DFT results

BP [P6$_3$/mmc], isolated sheet, number of layers: 1 by DFT-HSE06 => EA 4.07 eV
Ag$_2$CuIn (100) [I$\bar{4}$m2], 4.0 Å slab by PBE+D3(BJ) (remark: doubtful) => density of states within about 0.2 eV of the Fermi energy 0.330 states/eV per atom